Calculated properties

Formula	Symmetry	Case	Theory	Remark	Result
one NH3 molecule on free-standing monolayer h-BN with a pyrene-shaped 16-atom pore (four fused rings) whose 10 edge atoms are each terminated by one H	-	at the permeation transition state, relaxed defect with two inequivalent sides, one labeled upper	r²SCAN+rVV10	-	d(N–H)_max in the molecule 1.016 Å; pore dilation (average lateral displacement of the closest sheet atoms away from the guest species) -0.01 Å; maximum displacement d_max of any atom in the sheet 0.18 Å; sheet deformation energy 0.02 eV; net magnetic moment 0.00 μB
AlN	P63mc	interstitial O at the threading mixed (a+c) dislocation, Burgers vector 1/3⟨11-23⟩, line along [0001], glide plane (1-100), lowest core structure found, one defect per 10.0 Å of line	HSE06 on r²SCAN geometries	the same calculation in r2SCAN missed its lab check in Si; may not be converged with the cell's size	defect–dislocation binding energy at EF = EV + 1.35 eV, positive for attraction 4.52 eV; defect–dislocation binding energy at EF = EV + 4.15 eV, positive for attraction 5.57 eV
hydroxylated α-Al2O3 substrate, (0001) face, bridging OH site density 15.3 nm⁻²	-	reaction O-H* + Ir(acac)3 → O-Ir(acac)2* + Hacac (first ligand exchange), 1.37 nm² simulation cell	RPBE//r²SCAN+rVV10	not checked against measurements; a bond of the adsorbed molecule has already changed; a structure isn't fully relaxed	adsorption energy before reaction (negative if bound) 2.15 eV
GaN(0001) with three OH and one H2O per four surface Ga atoms (one adsorbate on each)	-	band of the Ga-O stretch of OH2 bonded to Ga (mixed with the torsion of OH bonded to Ga; 4 modes per cell), slab model with a cell area of 1.0 nm²	DFT-PBEsol	the slab has an unscreened polarization field; another conformer than in r2SCAN+rVV10	d_avg of the bonds involved in the stretching mode 1.928 Å
bare hexagonal La2O3(0001)	-	Cl atom (in Cl2HSi; bonded to Si, and to La of the surface; one of 2 alike) of reacted SiHCl3 (split into Cl2HSi (on La and O) and Cl (on La)), coverage 0.83 per nm²	HSE06 ΔSCF on r²SCAN+rVV10 geometries	not checked against measurements; other products may be lower; a little less sure, as it converged slowly	Cl 2p3/2 core-level shift (CLS) from the line of Cl bound to Si in gas-phase SiHCl3 -1.83 eV
gaseous SiH(OMe)3	-	name: trimethoxysilane	binary-encounter-Bethe (BEB) theory on Hartree-Fock orbitals with an ωB97M-V threshold	this method missed its lab check	σ_max (total electron-impact ionization) 15.2 Å²
gas-phase dissociation Co(acac)(C4H6)⁺ → Co(acac) + 1,3-C4H6⁺	-	acac: acetylacetonato, ligand: butadiene	ωB97M-V//ωB97X-D3(BJ)	not checked against measurements; a ground state's spin is unsure	dissociation energy at 0 K 4.17 eV
reaction Ru(CH2CHCH2)2(cod)* → Ru(CH2CHCH2)(CH2CCH2)(cod)* + H* on Ru(0001) precovered with 7.5 NH per nm²	-	1.59 nm² cell, cod: 1,5-cyclooctadiene	harmonic transition-state theory on rev-vdW-DF2	this method missed its lab check on clean surfaces' barriers; the layer has a lower arrangement that the search missed; any barrier to entering the layer is left out; may be too fast, as any rise to the separated fragments isn't counted	log10(reaction probability per collision from the gas) at 300 °C, site blocking by the layer ignored -1.4